diamond-cubic germanium (Fd-3m), substitutional Mg dopant, at the measured lattice, charge -1, spin 1/2, about Cs symmetry, nucleus: Ge with 4 Ge at 2.42 to 2.45 Å, 2.42 Å from the atom with the most spin / DD-PBE0 on HSE06 geometries (remark: not fully relaxed; probably depends on the cell's size; sensitive to the k-mesh; the isotropic part lacks core polarization) / ⁷³Ge isotropic HF parameter a: 1.34 MHz / ⁷³Ge axial hyperfine parameter b (defined by A∥ = a + 2b): -0.78 MHz